isolated neutral Ga–Sn diatomic system, lowest electronic state found, spin-unrestricted
functional: scalar-relativistic r²SCAN
remark: spin-contaminated, so the true ground state's may differ
net number of unpaired spins (0.35 Å apart): 1

isolated neutral Ne–V diatomic system, lowest electronic state found, spin-unrestricted
functional: scalar-relativistic CCSD(T)
remark: unlike r2SCAN's
net number of unpaired spins (1.3 Å apart): 3
net number of unpaired spins (1.4 Å apart): 3
net number of unpaired spins (1.5 Å apart): 3
net number of unpaired spins (1.6 Å apart): 3
net number of unpaired spins (1.8 Å apart): 3
net number of unpaired spins (2 Å apart): 3

isolated neutral Kr–La diatomic system, lowest electronic state found, spin-unrestricted
functional: scalar-relativistic MP2
remark: unlike r2SCAN's
net number of unpaired spins (1.2 Å apart): 1
net number of unpaired spins (1.6 Å apart): 1
net number of unpaired spins (3 Å apart): 1
net number of unpaired spins (3.25 Å apart): 1
net number of unpaired spins (3.5 Å apart): 1

isolated neutral Xe–Ta diatomic system, lowest electronic state found, spin-unrestricted
functional: scalar-relativistic PBE0
remark: unlike r2SCAN's
net number of unpaired spins (0.5 Å apart): 3
net number of unpaired spins (1.8 Å apart): 3
net number of unpaired spins (2 Å apart): 3
net number of unpaired spins (2.2 Å apart): 3
net number of unpaired spins (2.6 Å apart): 3
net number of unpaired spins (2.8 Å apart): 3

isolated neutral Ga–Ba diatomic system, lowest electronic state found, spin-unrestricted
functional: scalar-relativistic r²SCAN
net number of unpaired spins (0.3 Å apart): 1
net number of unpaired spins (0.35 Å apart): 1
net number of unpaired spins (0.4 Å apart): 1
net number of unpaired spins (0.45 Å apart): 3
net number of unpaired spins (0.5 Å apart): 3
net number of unpaired spins (0.6 Å apart): 5

isolated neutral Ne–Hf diatomic system, lowest electronic state found, spin-unrestricted
functional: scalar-relativistic PBE0
remark: unlike r2SCAN's
net number of unpaired spins (0.9 Å apart): 2
net number of unpaired spins (1 Å apart): 2
net number of unpaired spins (1.1 Å apart): 2
net number of unpaired spins (1.2 Å apart): 2
net number of unpaired spins (1.3 Å apart): 2
net number of unpaired spins (1.4 Å apart): 2

isolated neutral Zn–Tl diatomic system, lowest electronic state found, spin-unrestricted
functional: scalar-relativistic r²SCAN
net number of unpaired spins (0.9 Å apart): 1
net number of unpaired spins (1 Å apart): 1
net number of unpaired spins (1.1 Å apart): 3
net number of unpaired spins (1.2 Å apart): 3
net number of unpaired spins (1.3 Å apart): 3
net number of unpaired spins (1.4 Å apart): 3

an isolated pair of neutral Rb and Sr atoms, lowest electronic state found, spin-unrestricted
functional: scalar-relativistic r²SCAN
remark: spin-contaminated, so the true ground state's may differ
net number of unpaired spins (1.3 Å apart): 1

isolated neutral Ti–Xe diatomic system, lowest electronic state found, spin-unrestricted
functional: scalar-relativistic r²SCAN
net number of unpaired spins (1.4 Å apart): 4
net number of unpaired spins (1.5 Å apart): 4
net number of unpaired spins (1.8 Å apart): 4
net number of unpaired spins (2 Å apart): 4
net number of unpaired spins (2.2 Å apart): 4
net number of unpaired spins (2.4 Å apart): 4

N–N pair (neutral atoms, isolated), lowest electronic state found, spin-unrestricted
functional: scalar-relativistic r²SCAN
net number of unpaired spins (0.25 Å apart): 2
net number of unpaired spins (0.3 Å apart): 2
net number of unpaired spins (0.35 Å apart): 0.00
net number of unpaired spins (0.4 Å apart): 0.00
net number of unpaired spins (0.45 Å apart): 0.00
net number of unpaired spins (0.5 Å apart): 0.00

isolated neutral In–Xe diatomic system, lowest electronic state found, spin-unrestricted
functional: scalar-relativistic r²SCAN
net number of unpaired spins (2.6 Å apart): 1
net number of unpaired spins (2.8 Å apart): 1
net number of unpaired spins (3 Å apart): 1
net number of unpaired spins (3.25 Å apart): 1
net number of unpaired spins (3.5 Å apart): 1

isolated neutral Zr–Tl diatomic system, lowest electronic state found, spin-unrestricted
functional: scalar-relativistic MP2
remark: unlike r2SCAN's
net number of unpaired spins (2 Å apart): 5